Computed values

MACE-MPA-0 (machine-learned potential) run on RuCo3CuAl3 (space group P4mm) finished: V/N = 12 A^3/atom
MACE-MPA-0 (machine-learned potential) run on OsNi12Ga3 (space group P4/mmm) finished: formation enthalpy = -0.2 eV per atom
DFT-r2SCAN run on Sc2InSe (space group R-3m), uniaxially strained by +3% along [11-20] finished: near-Fermi-level density of states (DOS, window half-width ≈ 0.2 eV) = 0.523 states/eV per atom, Fermi velocity averaged over the Fermi surface = 4.074 10⁵ m/s, strain-induced change in total energy = 4.071 meV atom⁻¹, longitudinal stress in uniaxial tension (+) or compression (−) = 1.931 GPa
SevenNet-l3i5 (machine-learned potential) run on Ga2B3N3P2 (space group I-4m2), at 3 GPa finished: V/N = 10 A^3/atom
DFT-r2SCAN run on Ga5Al3As8 (space group R3m), -1% uniaxial strain along [11-20] finished: conduction-band effective mass = 0.08 mₑ
DFT-HSE06 run on Li2Ba2AsBi (space group P-6m2) finished: lattice parameter a = 4.803 Å, c-axis lattice parameter = 9.047 Å, crystallographic density D_x = 5.259 g cm⁻³, avg. NN distance r_NN = 3.018 Å
WC run on FeCoAl (space group P3m1) finished: near-Fermi-level density of states (DOS, window half-width ≈ 0.2 eV) = 0.632 states/eV per atom, spin polarisation of the electronic states near the Fermi level = 15.09 %, maximum atom-resolved spin moment = 2.467 μ_B
DFT-r2SCAN run on V2Ga3 (space group P-1) finished: V/N = 14 A^3/atom
PET-OMat-S (machine-learned potential) run on epsilon-nickel nitride, uniaxially strained by -0.5% along [1-100] finished: V/N = 10 A^3/atom
DFT-HSE06 run on Sn3Te4 (space group C2/m) finished: min. optical phonon freq. at Γ (imag. as negative) = 20.64 cm^-1
DFT (LDA) run on VSn2 (space group Fddd) finished: near-Fermi-level density of states (DOS, window half-width ≈ 0.4 eV) = 0.716 states/eV per atom
PBEsol+SOC run on Y2PdZnO6 (space group R-3) finished: conduction-band effective mass = 2.62 mₑ